When the initial uptake of (cyclopentadienyl)tris(dimethylamido)hafnium after the inhibitor 1,2,4-triazole (100 Pa; a layer with a one-molecule gap in each cell wherever it stays) on bare W(110) vs. a-SiO2 (4.1 OH/nm²) (precursor at 10 Pa) is calculated with transition-state theory on rev-vdW-DF2//r2SCAN+rVV10 (no better than guessing on published processes) (remark: this method missed its lab check on sticking probabilities; first steps on ideal surfaces, not a film's selectivity; one patch of a glass that a learned potential made; the slab has a lower form; this approach missed its lab check on selectivity; uptake on W(110) may be too high), the lg of the substrate-to-substrate uptake rate ratio, W(110) divided by SiO2, T = 150 °C is 0.0, the lg of the substrate-to-substrate uptake rate ratio, W(110) divided by SiO2, T = 250 °C is 0.0 and the lg of the substrate-to-substrate uptake rate ratio, W(110) divided by SiO2, T = 350 °C is 0.0.